Calculated properties

Sr2VInAl2S8 (P-42m)
functional: HISS
atomic volume: 25 Å^3/atom

6H-Ba4Ta2O9 (P6_3/m)
functional: DD-PBE0
theoretical widest gap in the density of states around EF: 6.566 eV
theoretical highest occupied to lowest unoccupied eigenvalue gap: 6.566 eV